Calculated properties

Crystal & Space group & Functional & E_f [eV atom⁻¹] \\
\hline
MgInBr3 & Pnma & r2SCAN & -1.44 \\